Simulation summary

When tetragonal Cu3PdSb2 (P4mm) is calculated with r2SCAN, the ΔEf is -0.09 eV atom⁻¹. When tetragonal Co2MnNbSb2 (I-42d) is calculated with r2SCAN, the elastic shear modulus is 72 GPa and the modulus of elasticity is 184 GPa.